{"formula": "rhombohedral Na2SrMg2Ge2", "sg": "R-3m", "xc": "HSE06+D3", "heat of formation [eV/atom]": -0.38}
{"formula": "orthorhombic Ca2Pb", "sg": "Pnma", "experiment": "formation enthalpy -51.5 kcal/mol, or -0.744 eV/atom (298 K)", "xc": "r2SCAN+rVV10", "heat of formation [eV/atom]": -0.71}
{"formula": "orthorhombic RbGe3As3", "sg": "Pnma", "xc": "r2SCAN meta-GGA", "heat of formation [eV/atom]": -0.25}
{"formula": "orthorhombic Cs2HfWB2O9", "sg": "P212121", "xc": "r2SCAN meta-GGA", "heat of formation [eV/atom]": -2.73}
{"formula": "tetragonal YTaFe2Ru2Sn2", "sg": "P-4m2", "xc": "r2SCAN meta-GGA", "heat of formation [eV/atom]": -0.17}
{"formula": "triclinic Ti2Ta3V3O16", "sg": "P-1", "xc": "r2SCAN meta-GGA", "heat of formation [eV/atom]": -3.04}
{"formula": "spinel CoFe2S4", "sg": "Fd-3m", "xc": "r2SCAN meta-GGA", "heat of formation [eV/atom]": -0.48}
{"formula": "tetragonal V3Ir2Pt", "sg": "P4/mmm", "xc": "r2SCAN meta-GGA", "heat of formation [eV/atom]": -0.58}
{"formula": "Dy7S6F9", "sg": "C2/m", "case": "no spin", "xc": "r2SCAN+rVV10", "heat of formation [eV/atom]": -3.61}
{"formula": "trigonal Mn3Ni5Sn4", "sg": "P-3m1", "xc": "r2SCAN meta-GGA", "heat of formation [eV/atom]": -0.16}
{"formula": "CsNb3O8", "sg": "P21/m", "xc": "HSE06 hybrid DFT", "heat of formation [eV/atom]": -2.67}
{"formula": "NaMoF4", "sg": "P21/c", "xc": "r2SCAN meta-GGA", "heat of formation [eV/atom]": -2.74}
{"formula": "rhombohedral Mg5B6O2", "sg": "R-3m", "xc": "r2SCAN meta-GGA", "heat of formation [eV/atom]": -1.01}
{"formula": "tetragonal BaSrTi2O6", "sg": "P4/mmm", "xc": "r2SCAN meta-GGA", "heat of formation [eV/atom]": -3.43}
{"formula": "tetragonal Na2HgSiO4", "sg": "I-42m", "xc": "r2SCAN meta-GGA", "heat of formation [eV/atom]": -1.96}
{"formula": "monoclinic CsIn5Te8", "sg": "P2", "xc": "r2SCAN+rVV10", "heat of formation [eV/atom]": -0.54}
{"formula": "beta-MoB", "sg": "Cmcm", "experiment": "MoB (phase not stated): formation enthalpy -21 kcal/mol, or -0.455 eV/atom (298 K)", "xc": "GGA-PBEsol", "heat of formation [eV/atom]": -0.55}
{"formula": "cubic Ca6Sn2NH", "sg": "Fm-3m", "xc": "r2SCAN meta-GGA", "heat of formation [eV/atom]": -0.92}
{"formula": "orthorhombic TiVPt4", "sg": "Pmmm", "xc": "GGA-PBEsol", "heat of formation [eV/atom]": -0.73}
{"formula": "trigonal SrHo2Te3", "sg": "P-3m1", "xc": "r2SCAN meta-GGA", "heat of formation [eV/atom]": -1.65}
{"formula": "orthorhombic TlPdTe", "sg": "Pnma", "xc": "r2SCAN meta-GGA", "heat of formation [eV/atom]": -0.29}
{"formula": "tetragonal Cs8Sb", "sg": "I4/m", "xc": "r2SCAN meta-GGA", "heat of formation [eV/atom]": -0.17}
{"formula": "monoclinic YSb3Se6", "sg": "Pm", "xc": "r2SCAN meta-GGA", "heat of formation [eV/atom]": -0.74}
{"formula": "orthorhombic LaRu2RhB2", "sg": "Cmmm", "xc": "r2SCAN meta-GGA", "heat of formation [eV/atom]": -0.57}